DFT results

r2SCAN run on Sm:HfO2 in the antipolar Pbca phase, 6.25 cation% Sm, with compensating V_O on 1.56% of O sites, stress-free, one quasi-random Hf30Sm2O63 cell (remark: not checked against measurements; 4f levels left out) finished: calculated band gap Eg (counting any defect levels) = 4.56 eV
r2SCAN-D4//ωB97X-D3(BJ) run on gas-phase dissociation CoCl(tmeda) → CoCl + tmeda, tmeda: tetramethylethylenediamine (remark: not checked against measurements; the double hybrid and the other functionals disagree) finished: ΔE_diss(0 K) = 2.34 eV
LAK on r2SCAN geometries run on Ga-Zn-O in the amorphous phase (Ga:Zn at. ratio 1:5), O atom (bonded to 4 Zn; 3.80 Å from the defect) at interstitial H (charge +1; as a hydroxyl; nearest metals Ga at 2.3 Å, Zn at 2.6 Å, Ga at 2.7 Å, Zn at 2.9 Å and Zn at 3.1 Å) (remark: such values missed their lab check; a learned potential made the glass) finished: oxygen-17 quadrupolar coupling C_Q = 2.61 MHz
vdW-DF2 run on 1,2,4-triazole adsorbed on bare Cu(111), coverage 1.14 per nm², intact finished: shortest bond from adsorbate N to surface Cu = 2.15 angstrom
r2SCAN+rVV10 run on Ru(0001) with 8.9 O per nm² on its terrace, etch step *RuO + *O → RuO2(g) (the Ru is an adatom, and takes O from the terrace), 1.01 nm² cell (remark: not checked against measurements) finished: activation energy barrier = 0.52 eV, Ea,rev (from the adsorbed products) = 0.81 eV
r2SCAN run on hexagonal La2O3 (P-3m1), Sb on La's site, charge -2, on the O site with 4 La at 2.37 to 2.45 Å (remark: such values missed their lab check, which had only other elements) finished: La 3d EB(defective) − EB(pristine) in the initial-state picture for an atom 5.3 Å from the defect centre = -0.52 eV, La 3d EB(defective) − EB(pristine) in the initial-state picture for an atom 5.5 Å from the defect centre = -0.35 eV
r2SCAN+rVV10 run on SiO2(101) (α-cristobalite, single SiOH: 4.9 nm⁻²), C atom (in C7H12HfNS; bonded to 3 H and N; one of 2 alike) of the adsorbed product of the step O-Hf(C5H5)(NMe2)2* + H2S → O-Hf(C5H5)(NMe2)(SH)* + HNMe2 (earlier: HfCp(NMe2)3 binds at O-H and loses NMe2 as HNMe2), coverage 0.61 per nm² (remark: the product may have lower forms) finished: minimum bond distance r_min(C–H) = 1.09 angstrom, longest C-H bond distance = 1.10 angstrom, C-N bond distance = 1.45 angstrom, height above the topmost non-hydrogen atom of the adsorbate-free surface = 2.9 angstrom
HISS run on m-HfO2, Ta interstitial (Ta_i), net spin 1 μB at charge -2 and 0 μB at charge -3 (remark: one charge is never the lowest (negative U); this method missed its lab check) finished: triple acceptor level (2−/3−) above Ev = 6.30 eV, triple acceptor level (2−/3−) below Ec = 0.28 eV